First-principles data

r2SCAN+U+rVV10 predicts that RbBe2MnCl8 (P-1) has an effective mass of holes in a direction inclined at 17° to [01−1] of 1.2 m_e, an effective mass of holes in a direction inclined at 12° to [111] of 3.0 m_e and an effective mass of holes at 30° to the bc-plane normal of 5.5 m_e.
r2SCAN predicts that Sc4PdGe3 (Pmm2) has a Ge 4p orbital occupancy per atom of 3.2 and an EF-referenced center of mass of the occupied Ge 4p partial DOS of -2.83 eV.
r2SCAN predicts that LiCo5Al6 (Cmmm) has a maximum ρλ over the transport axes of 31.3 ×10⁻¹⁶ Ω m² and a transport spin polarisation of 12 %.
r2SCAN gives CrRh5Al4 (P4/mmm) an electric field gradient Vzz at Cr of -0.77 ×10²¹ V/m², a Cr quadrupolar asymmetry parameter ηQ of 0.00, an absolute value of the nuclear quadrupole coupling constant of chromium of 2.78 MHz and a frequency of the uppermost Cr NQR line of 1.39 MHz.
r2SCAN+rVV10 gives Rb2PaNp2Se6 (C2/m) a minimum protactinium–selenium bond distance d_min of 2.87 Å, a minimum neptunium–selenium bond distance d_min of 2.95 Å and a minimum rubidium–selenium bond distance d_min of 3.44 Å.
r2SCAN gives Na2ZnO2 (P21/c) an electron mass 22° off the ab-plane normal of 0.32 m_e, an electron effective mass along [010] of 0.34 m_e and a conduction-band effective mass at 13° from [10−1] of 0.35 m_e.
r2SCAN+rVV10 gives Ag3PdCl8 (R-3m) a volume per atom of 24.0 Å^3/atom.
r2SCAN+U predicts that Sr5Mn3O12F (P63/m) has a hole effective mass mh* in the (001) plane of 39 m_e and an effective hole mass along the crystallographic c axis of 4.9 m_e.